Within PBEsol, the (100) facet of aluminum sulfide (C2/m) (thickness t = 22.3 Å) is found to have an E_surf of 0.3 J/m².
The (11-20) surface of RbNaTlBi (R3m) (7.9 Å film) was studied in PBEsol, where its calculated Eg (direct) equals 0.326 eV.
Within PBEsol, MnNiCu2 (I-4m2) is found to have a net spin moment of 1.0 μB per atom.
Within DSH, a neutral Ga-on-Al antisite defect (site 3 of 4) in Al7GaN8 (Fmm2) (calculated in a cell of 64 atoms) is found to have a calculated maximum gap around the Fermi energy of 5.040 eV and a calculated ε(lowest unoccupied) − ε(highest occupied) of 5.040 eV.